Relaxed structures from a DFT study of Ti substituting for Si at the coincidence interface of tetragonal MoSi2(110) with Ti-terminated TiN(111)

They can include metastable forms and reference structures, such as a clean host or a free molecule. Learned potentials proposed many of the starting structures, and made any amorphous part.

A periodic cell (Mo24N27Si47Ti37), relaxed in r2SCAN with the first 30 atoms held:
135
Lattice="9.0347 0 0 4.4959 7.8367 0 1.122 0.6498 23.1592" pbc="T T T"
N 4.575 0.824 18.735
N 7.619 0.826 18.731
N 10.599 6.022 18.735
N 1.582 0.815 18.808
N 3.077 3.427 18.798
N 6.093 3.426 18.796
N 9.101 3.43 18.808
N 4.576 6.045 18.796
N 7.597 6.046 18.795
Ti 10.593 7.781 19.708
Ti 4.598 2.538 19.904
Ti 7.581 2.529 19.942
Ti 9.111 5.201 19.949
Ti 12.098 5.189 19.904
Ti 7.618 7.779 19.949
Ti 13.574 7.781 19.942
Ti 10.602 2.553 20.034
Ti 6.102 5.18 20.008
Si 3.794 1.314 22.154
Si 8.425 1.292 22.162
Si 6.063 2.586 22.18
Si 10.635 5.101 22.154
Si 12.868 6.437 22.18
Si 8.304 6.455 22.191
Mo 10.596 7.782 22.228
Mo 3.839 3.869 22.322
Mo 8.341 3.868 22.303
Mo 6.079 7.775 22.303
Si 10.629 2.568 22.502
Si 6.068 5.16 22.481
Mo 3.838 1.244 1.338
Si 6.095 2.557 1.344
Si 8.341 3.864 1.343
Mo 10.597 5.174 1.338
Si 3.824 6.478 1.344
Si 8.351 6.482 1.295
Si 6.075 7.777 1.343
Si 10.583 7.775 1.289
Mo 8.337 1.242 1.378
Si 1.601 2.572 1.413
Si 3.808 3.851 1.404
Mo 6.1 5.178 1.378
Si 2.719 0.596 3.611
Si 7.217 0.593 3.611
Si 4.944 1.886 3.608
Si 9.457 1.89 3.621
Mo 2.697 3.208 3.624
Mo 7.213 3.203 3.621
Si 4.971 4.524 3.631
Si 9.478 4.526 3.611
Si 7.199 5.815 3.627
Si 11.703 5.815 3.609
Mo 4.94 7.127 3.621
Mo 9.457 7.123 3.608
Mo 3.82 1.243 5.878
Mo 8.336 1.241 5.871
Si 6.086 2.565 5.879
Si 10.611 2.558 5.864
Si 3.814 3.855 5.881
Si 8.318 3.858 5.89
Mo 6.077 5.165 5.881
Mo 10.586 5.16 5.878
Si 8.335 6.473 5.87
Si 12.862 6.467 5.879
Si 6.058 7.759 5.89
Si 10.555 7.759 5.863
Si 9.4 1.857 8.046
Si 7.211 0.589 8.089
Si 4.949 1.892 8.148
Mo 2.724 3.223 8.088
Si 11.712 5.816 8.148
Mo 9.43 7.107 8.121
Si 2.69 0.606 8.178
Mo 7.188 3.214 8.156
Si 4.949 4.512 8.184
Si 9.472 4.496 8.178
Si 7.189 5.809 8.186
Mo 4.938 7.099 8.157
Ti 10.53 2.511 10.208
Si 10.585 7.776 10.192
Mo 8.285 1.211 10.322
Mo 3.855 1.227 10.37
Mo 6.049 5.148 10.419
Mo 10.591 5.197 10.37
Si 6.096 2.512 10.493
Si 3.755 3.821 10.505
Si 8.303 3.833 10.483
Si 8.353 6.483 10.493
Si 12.82 6.502 10.493
Si 6.029 7.758 10.482
Ti 4.622 2.591 12.739
Ti 9.087 5.181 12.733
Ti 12.155 5.184 12.74
Ti 7.588 7.769 12.732
Ti 10.604 7.787 12.668
Ti 7.598 2.574 12.762
Ti 10.658 2.587 12.789
Ti 13.62 7.776 12.762
Ti 6.105 5.183 12.949
N 3.116 1.684 13.884
N 6.106 1.7 13.882
N 9.119 1.695 13.886
N 4.587 4.302 13.942
N 7.62 4.298 13.934
N 10.618 4.33 13.884
N 6.093 6.937 13.934
N 9.095 6.914 13.875
N 12.12 6.916 13.882
Ti 1.589 0.816 15.108
Ti 4.604 0.828 15.05
Ti 7.612 0.822 15.059
Ti 3.093 3.438 15.104
Ti 6.1 3.418 15.13
Ti 9.107 3.437 15.108
Ti 10.616 6.045 15.051
Ti 4.574 6.055 15.13
Ti 7.614 6.056 15.129
N 4.581 2.561 16.341
N 7.622 2.562 16.342
N 10.617 2.562 16.347
N 9.111 5.162 16.34
N 12.108 5.164 16.341
N 7.584 7.799 16.341
N 10.601 7.786 16.302
N 13.623 7.801 16.342
N 6.096 5.177 16.375
Ti 6.104 1.705 17.541
Ti 9.079 6.904 17.542
Ti 12.124 6.911 17.541
Ti 3.09 1.69 17.587
Ti 9.107 1.687 17.594
Ti 4.595 4.307 17.618
Ti 7.592 4.302 17.634
Ti 10.611 4.304 17.587
Ti 6.082 6.909 17.634

A slab (Mo24N27Si47Ti37, net moment 5.3 μB), relaxed in r2SCAN with the first 30 atoms held:
135
Lattice="9.0347 0 0 4.4959 7.8367 0 0 0 33.79" pbc="T T F"
N 1.582 0.814 12.535
N 4.575 0.823 12.461
N 7.62 0.825 12.458
N 3.077 3.426 12.525
N 6.094 3.425 12.522
N 9.102 3.429 12.535
N 4.577 6.044 12.522
N 7.598 6.045 12.522
N 10.599 6.021 12.461
Ti 10.594 7.78 13.434
Ti 4.599 2.537 13.63
Ti 3.063 5.188 13.63
Ti 7.581 2.528 13.669
Ti 6.103 5.179 13.734
Ti 9.111 5.2 13.676
Ti 4.539 7.78 13.669
Ti 7.618 7.778 13.676
Ti 1.567 2.552 13.761
Si 3.794 1.313 15.881
Si 8.425 1.291 15.889
Si 6.064 2.585 15.906
Si 10.635 5.1 15.881
Si 3.833 6.436 15.906
Si 8.305 6.454 15.917
Mo 3.84 3.868 16.049
Mo 8.342 3.867 16.03
Mo 6.08 7.774 16.03
Mo 10.596 7.781 15.954
Si 1.594 2.567 16.229
Si 6.069 5.159 16.208
Ti 1.579 2.559 6.502
Ti 4.592 2.563 6.504
Ti 7.603 2.562 6.504
Ti 3.082 5.17 6.504
Ti 6.09 5.171 6.505
Ti 9.098 5.17 6.504
Ti 4.579 7.782 6.503
Ti 7.586 7.781 6.504
Ti 10.6 7.784 6.504
N 3.084 1.689 7.61
N 6.099 1.69 7.607
N 9.113 1.69 7.611
N 4.586 4.3 7.613
N 7.597 4.3 7.613
N 10.608 4.297 7.61
N 6.084 6.913 7.613
N 9.094 6.911 7.608
N 12.109 6.911 7.607
Ti 1.583 0.816 8.828
Ti 4.592 0.818 8.804
Ti 7.609 0.818 8.805
Ti 3.081 3.429 8.823
Ti 6.093 3.43 8.821
Ti 9.104 3.43 8.828
Ti 4.581 6.041 8.821
Ti 7.59 6.04 8.822
Ti 10.603 6.038 8.804
N 10.598 7.782 10.045
N 1.576 2.557 10.075
N 4.58 2.564 10.066
N 7.611 2.565 10.068
N 3.078 5.159 10.066
N 6.091 5.172 10.086
N 9.097 5.159 10.066
N 4.586 7.787 10.068
N 7.576 7.786 10.066
Ti 3.087 1.688 11.317
Ti 6.101 1.704 11.27
Ti 9.103 1.684 11.323
Ti 4.595 4.305 11.336
Ti 10.609 4.3 11.317
Ti 9.075 6.9 11.271
Ti 12.122 6.906 11.271
Ti 7.588 4.3 11.351
Ti 6.08 6.904 11.351
Si 2.71 0.593 18.235
Si 7.219 0.592 18.184
Mo 4.967 1.898 18.223
Si 7.223 3.209 18.236
Si 9.472 4.518 18.234
Mo 11.727 5.826 18.223
Si 4.953 7.131 18.236
Si 9.48 7.135 18.189
Mo 9.466 1.895 18.267
Si 2.726 3.223 18.307
Si 4.938 4.503 18.298
Mo 7.23 5.83 18.263
Si 8.357 1.25 20.521
Si 3.852 1.251 20.506
Si 1.56 2.546 20.53
Si 6.082 2.543 20.503
Mo 3.83 3.864 20.517
Mo 8.347 3.863 20.506
Si 6.1 5.179 20.526
Si 10.613 5.182 20.502
Si 3.811 6.475 20.501
Si 8.338 6.474 20.523
Mo 6.079 7.78 20.503
Mo 10.597 7.78 20.497
Si 2.697 0.589 22.781
Si 7.22 0.595 22.777
Mo 4.965 1.904 22.76
Mo 9.482 1.898 22.767
Si 2.712 3.212 22.788
Si 7.225 3.212 22.767
Si 4.958 4.513 22.788
Si 9.466 4.51 22.763
Mo 7.212 5.826 22.767
Mo 11.737 5.824 22.764
Si 4.963 7.135 22.783
Si 9.48 7.136 22.777
Si 6.083 2.551 25.035
Mo 3.831 3.856 25.013
Mo 8.345 3.861 24.977
Si 10.618 5.177 25.022
Mo 6.09 7.787 25.028
Mo 10.59 7.785 25.011
Si 8.367 1.24 25.107
Si 3.84 1.252 25.063
Si 1.559 2.554 25.052
Si 6.085 5.185 25.108
Si 3.792 6.457 25.055
Si 8.333 6.462 25.051
Mo 4.963 1.902 27.18
Mo 9.477 1.969 27.236
Si 7.221 3.209 27.247
Si 9.445 4.497 27.183
Mo 7.269 5.784 27.237
Mo 11.68 5.793 27.221
Si 2.748 3.188 27.265
Si 9.473 7.178 27.264
Si 2.672 0.575 27.418
Si 7.172 0.589 27.414
Si 4.924 4.471 27.415
Ti 4.927 7.113 27.395

A slab (Mo24N27Si47Ti37, net moment 5.3 μB), relaxed in r2SCAN with the first 30 atoms held:
135
Lattice="9.0347 0 0 4.4959 7.8367 0 0 0 33.79" pbc="T T F"
N 1.582 0.814 12.535
N 4.575 0.823 12.461
N 7.62 0.825 12.458
N 3.077 3.426 12.525
N 6.094 3.425 12.522
N 9.102 3.429 12.535
N 4.577 6.044 12.522
N 7.598 6.045 12.522
N 10.599 6.021 12.461
Ti 10.594 7.78 13.434
Ti 4.599 2.537 13.63
Ti 3.063 5.188 13.63
Ti 7.581 2.528 13.669
Ti 6.103 5.179 13.734
Ti 9.111 5.2 13.676
Ti 4.539 7.78 13.669
Ti 7.618 7.778 13.676
Ti 1.567 2.552 13.761
Si 3.794 1.313 15.881
Si 8.425 1.291 15.889
Si 6.064 2.585 15.906
Si 10.635 5.1 15.881
Si 3.833 6.436 15.906
Si 8.305 6.454 15.917
Mo 3.84 3.868 16.049
Mo 8.342 3.867 16.03
Mo 6.08 7.774 16.03
Mo 10.596 7.781 15.954
Si 1.594 2.567 16.229
Si 6.069 5.159 16.208
Ti 1.579 2.559 6.503
Ti 4.592 2.563 6.505
Ti 7.603 2.562 6.504
Ti 3.082 5.17 6.505
Ti 6.09 5.172 6.506
Ti 9.098 5.17 6.504
Ti 4.58 7.781 6.504
Ti 7.586 7.782 6.504
Ti 10.6 7.784 6.505
N 3.084 1.689 7.61
N 6.099 1.69 7.607
N 9.113 1.689 7.612
N 4.586 4.3 7.613
N 7.597 4.3 7.614
N 10.608 4.297 7.61
N 6.084 6.913 7.614
N 9.094 6.911 7.608
N 12.109 6.911 7.607
Ti 1.583 0.817 8.828
Ti 4.592 0.818 8.805
Ti 7.609 0.818 8.805
Ti 3.081 3.428 8.823
Ti 6.093 3.43 8.822
Ti 9.105 3.43 8.828
Ti 4.581 6.041 8.822
Ti 7.59 6.041 8.822
Ti 10.603 6.038 8.805
N 10.598 7.782 10.045
N 1.576 2.557 10.075
N 4.58 2.564 10.066
N 7.611 2.565 10.068
N 3.077 5.159 10.066
N 6.091 5.172 10.086
N 9.097 5.159 10.066
N 4.586 7.787 10.068
N 7.576 7.786 10.066
Ti 3.087 1.688 11.317
Ti 6.101 1.704 11.27
Ti 9.103 1.684 11.323
Ti 4.595 4.305 11.336
Ti 10.609 4.3 11.317
Ti 9.075 6.9 11.271
Ti 12.122 6.906 11.271
Ti 7.588 4.3 11.351
Ti 6.08 6.904 11.351
Si 2.711 0.593 18.235
Si 7.219 0.592 18.181
Mo 4.968 1.9 18.224
Si 7.225 3.21 18.237
Si 9.473 4.518 18.235
Mo 11.729 5.825 18.224
Si 4.954 7.131 18.237
Si 9.48 7.134 18.189
Mo 9.468 1.894 18.266
Si 2.727 3.223 18.306
Si 4.939 4.504 18.296
Mo 7.23 5.831 18.265
Si 3.853 1.248 20.507
Si 8.357 1.251 20.516
Si 1.562 2.547 20.523
Si 6.086 2.541 20.5
Mo 3.832 3.862 20.523
Mo 8.349 3.863 20.508
Si 6.104 5.178 20.528
Si 10.609 5.181 20.507
Si 3.808 6.475 20.5
Si 8.339 6.473 20.521
Mo 6.08 7.78 20.508
Mo 10.594 7.779 20.492
Mo 9.457 1.887 22.748
Si 2.693 0.613 22.8
Si 7.213 0.588 22.766
Mo 4.975 1.899 22.76
Si 2.729 3.223 22.774
Si 7.22 3.216 22.768
Si 4.958 4.514 22.788
Si 9.482 4.49 22.8
Mo 7.222 5.825 22.77
Mo 11.734 5.83 22.76
Si 4.958 7.122 22.768
Si 9.476 7.131 22.766
Mo 8.307 3.873 25.019
Mo 6.069 7.737 25.02
Mo 10.604 7.784 25.021
Si 3.892 1.248 25.061
Si 8.362 1.252 25.06
Si 6.084 2.546 25.067
Ti 1.579 2.557 25.119
Mo 3.861 3.878 25.051
Si 6.11 5.181 25.062
Si 10.629 5.214 25.061
Si 3.812 6.469 25.067
Si 8.332 6.467 25.065
Mo 4.981 1.883 27.229
Mo 7.231 5.829 27.222
Mo 11.722 5.843 27.229
Si 2.668 0.626 27.269
Si 7.195 0.576 27.318
Mo 9.451 1.883 27.273
Si 7.238 3.235 27.306
Si 4.946 4.506 27.316
Si 9.481 4.462 27.269
Si 4.984 7.127 27.306
Si 9.491 7.139 27.31
Si 2.766 3.244 27.416

A slab (Mo24N27Si47Ti37, net moment 5.3 μB), relaxed in r2SCAN with the first 30 atoms held:
135
Lattice="9.0347 0 0 4.4959 7.8367 0 0 0 33.79" pbc="T T F"
N 1.582 0.814 12.535
N 4.575 0.823 12.461
N 7.62 0.825 12.458
N 3.077 3.426 12.525
N 6.094 3.425 12.522
N 9.102 3.429 12.535
N 4.577 6.044 12.522
N 7.598 6.045 12.522
N 10.599 6.021 12.461
Ti 10.594 7.78 13.434
Ti 4.599 2.537 13.63
Ti 3.063 5.188 13.63
Ti 7.581 2.528 13.669
Ti 6.103 5.179 13.734
Ti 9.111 5.2 13.676
Ti 4.539 7.78 13.669
Ti 7.618 7.778 13.676
Ti 1.567 2.552 13.761
Si 3.794 1.313 15.881
Si 8.425 1.291 15.889
Si 6.064 2.585 15.906
Si 10.635 5.1 15.881
Si 3.833 6.436 15.906
Si 8.305 6.454 15.917
Mo 3.84 3.868 16.049
Mo 8.342 3.867 16.03
Mo 6.08 7.774 16.03
Mo 10.596 7.781 15.954
Si 1.594 2.567 16.229
Si 6.069 5.159 16.208
Ti 4.6 6.037 4.437
Ti 1.581 2.557 6.485
Ti 4.592 2.587 6.478
Ti 7.6 2.562 6.487
Ti 3.127 5.196 6.524
Ti 6.045 5.198 6.528
Ti 9.097 5.172 6.487
Ti 4.581 7.729 6.524
Ti 7.563 7.769 6.477
Ti 10.621 7.771 6.479
N 3.09 1.685 7.585
N 6.092 1.686 7.582
N 9.112 1.704 7.599
N 4.586 4.295 7.649
N 7.61 4.293 7.602
N 10.595 4.29 7.597
N 9.093 6.918 7.582
N 12.104 6.915 7.642
N 6.089 6.914 7.65
Ti 1.586 0.827 8.821
Ti 4.591 0.818 8.787
Ti 7.606 0.83 8.798
Ti 3.073 3.421 8.815
Ti 6.102 3.421 8.815
Ti 9.105 3.429 8.82
Ti 7.602 6.038 8.816
Ti 10.592 6.034 8.797
Ti 4.58 6.041 8.88
N 10.596 7.783 10.038
N 1.576 2.557 10.074
N 4.58 2.563 10.06
N 7.61 2.565 10.067
N 3.071 5.155 10.071
N 6.096 5.169 10.091
N 9.097 5.16 10.066
N 4.587 7.794 10.073
N 7.578 7.787 10.06
Ti 3.089 1.687 11.314
Ti 6.099 1.703 11.268
Ti 9.103 1.681 11.317
Ti 4.595 4.302 11.339
Ti 7.586 4.301 11.345
Ti 10.611 4.302 11.31
Ti 9.075 6.903 11.269
Ti 12.119 6.908 11.272
Ti 6.083 6.906 11.355
Si 2.711 0.594 18.235
Si 7.219 0.593 18.184
Mo 4.967 1.899 18.222
Si 7.223 3.209 18.237
Si 9.472 4.518 18.236
Mo 11.727 5.826 18.221
Si 4.951 7.13 18.238
Si 9.479 7.135 18.191
Mo 9.466 1.894 18.265
Si 2.725 3.223 18.308
Si 4.938 4.504 18.298
Mo 7.229 5.831 18.262
Si 3.85 1.25 20.506
Si 8.355 1.25 20.524
Si 1.558 2.546 20.528
Si 6.084 2.544 20.502
Mo 3.829 3.864 20.515
Mo 8.347 3.863 20.504
Si 6.099 5.178 20.529
Si 10.612 5.182 20.509
Si 3.808 6.474 20.503
Si 8.337 6.474 20.521
Mo 6.077 7.78 20.502
Mo 10.596 7.779 20.494
Mo 4.968 1.906 22.748
Si 2.695 0.588 22.792
Si 7.221 0.593 22.781
Mo 9.475 1.909 22.76
Si 2.706 3.213 22.779
Si 7.23 3.215 22.774
Si 4.956 4.516 22.791
Si 9.467 4.512 22.781
Mo 7.217 5.815 22.76
Mo 11.735 5.824 22.77
Si 4.958 7.133 22.771
Si 9.477 7.133 22.768
Si 3.842 1.253 25.025
Si 6.089 2.554 25.031
Mo 3.83 3.855 25.002
Mo 8.349 3.864 25.012
Mo 6.103 7.796 24.968
Mo 10.589 7.785 24.999
Si 8.383 1.226 25.09
Si 1.553 2.546 25.064
Si 6.08 5.206 25.091
Si 10.628 5.184 25.064
Si 3.828 6.478 25.098
Si 8.322 6.463 25.063
Si 2.688 0.585 27.229
Mo 4.946 1.892 27.155
Mo 9.458 1.917 27.234
Si 9.464 4.509 27.249
Mo 7.213 5.795 27.234
Mo 11.741 5.829 27.222
Si 7.169 0.613 27.298
Si 2.737 3.203 27.264
Si 7.193 3.194 27.264
Si 4.943 4.458 27.299
Si 9.479 7.162 27.263

A slab (Mo24N27Si47Ti37, net moment 0.8 μB), relaxed in r2SCAN with the first 30 atoms held:
135
Lattice="9.0347 0 0 4.4959 7.8367 0 0 0 33.79" pbc="T T F"
N 1.582 0.814 12.535
N 4.575 0.823 12.461
N 7.62 0.825 12.458
N 3.077 3.426 12.525
N 6.094 3.425 12.522
N 9.102 3.429 12.535
N 4.577 6.044 12.522
N 7.598 6.045 12.522
N 10.599 6.021 12.461
Ti 10.594 7.78 13.434
Ti 4.599 2.537 13.63
Ti 3.063 5.188 13.63
Ti 7.581 2.528 13.669
Ti 6.103 5.179 13.734
Ti 9.111 5.2 13.676
Ti 4.539 7.78 13.669
Ti 7.618 7.778 13.676
Ti 1.567 2.552 13.761
Si 3.794 1.313 15.881
Si 8.425 1.291 15.889
Si 6.064 2.585 15.906
Si 10.635 5.1 15.881
Si 3.833 6.436 15.906
Si 8.305 6.454 15.917
Mo 3.84 3.868 16.049
Mo 8.342 3.867 16.03
Mo 6.08 7.774 16.03
Mo 10.596 7.781 15.954
Si 1.594 2.567 16.229
Si 6.069 5.159 16.208
Ti 4.627 6.027 4.436
Ti 1.582 2.556 6.489
Ti 4.592 2.595 6.471
Ti 7.601 2.562 6.491
Ti 3.126 5.193 6.529
Ti 6.05 5.196 6.537
Ti 9.098 5.171 6.491
Ti 4.583 7.732 6.529
Ti 7.557 7.765 6.47
Ti 10.627 7.768 6.474
N 3.091 1.685 7.583
N 6.093 1.686 7.58
N 9.113 1.704 7.598
N 7.611 4.292 7.602
N 10.596 4.29 7.596
N 9.094 6.918 7.58
N 12.106 6.913 7.642
N 4.586 4.296 7.651
N 6.089 6.914 7.653
Ti 1.585 0.826 8.823
Ti 4.592 0.818 8.78
Ti 7.608 0.829 8.799
Ti 3.074 3.423 8.817
Ti 6.101 3.422 8.817
Ti 9.106 3.429 8.822
Ti 7.601 6.037 8.818
Ti 10.594 6.034 8.799
Ti 4.58 6.041 8.876
N 10.595 7.784 10.037
N 1.577 2.557 10.075
N 4.58 2.561 10.058
N 7.611 2.565 10.068
N 3.072 5.155 10.072
N 6.096 5.169 10.092
N 9.098 5.159 10.066
N 4.587 7.794 10.073
N 7.579 7.788 10.059
Ti 3.089 1.687 11.312
Ti 6.099 1.703 11.267
Ti 9.103 1.682 11.318
Ti 4.595 4.302 11.339
Ti 7.587 4.301 11.347
Ti 10.61 4.301 11.312
Ti 9.075 6.903 11.267
Ti 12.119 6.908 11.272
Ti 6.083 6.906 11.355
Si 2.711 0.594 18.235
Si 7.219 0.592 18.184
Mo 4.967 1.898 18.221
Si 7.223 3.209 18.237
Si 9.473 4.518 18.236
Mo 11.727 5.826 18.221
Si 4.951 7.13 18.238
Si 9.48 7.134 18.191
Mo 9.466 1.894 18.265
Si 2.725 3.223 18.308
Si 4.938 4.504 18.298
Mo 7.23 5.831 18.262
Si 3.85 1.249 20.506
Si 8.355 1.25 20.524
Si 1.559 2.546 20.528
Si 6.084 2.544 20.502
Mo 3.829 3.864 20.515
Mo 8.348 3.863 20.504
Si 6.1 5.177 20.529
Si 10.612 5.182 20.509
Si 3.808 6.473 20.503
Si 8.337 6.473 20.521
Mo 6.077 7.78 20.502
Mo 10.596 7.779 20.494
Mo 4.968 1.906 22.748
Si 2.695 0.588 22.792
Si 7.221 0.593 22.781
Mo 9.475 1.908 22.76
Si 2.706 3.212 22.779
Si 7.23 3.215 22.775
Si 4.957 4.516 22.791
Si 9.467 4.511 22.781
Mo 7.217 5.815 22.76
Mo 11.735 5.823 22.77
Si 4.958 7.132 22.771
Si 9.477 7.132 22.768
Si 3.842 1.252 25.025
Si 6.089 2.554 25.032
Mo 3.83 3.854 25.001
Mo 8.349 3.863 25.013
Mo 6.103 7.795 24.968
Mo 10.588 7.784 24.999
Si 8.383 1.226 25.09
Si 1.553 2.545 25.064
Si 6.08 5.205 25.091
Si 10.628 5.183 25.063
Si 3.828 6.478 25.098
Si 8.322 6.462 25.063
Si 2.688 0.584 27.229
Mo 4.945 1.891 27.156
Mo 9.458 1.915 27.234
Si 9.463 4.508 27.25
Mo 7.213 5.795 27.234
Mo 11.741 5.828 27.221
Si 7.169 0.612 27.298
Si 2.737 3.202 27.264
Si 7.193 3.194 27.264
Si 4.943 4.457 27.299
Si 9.479 7.161 27.263
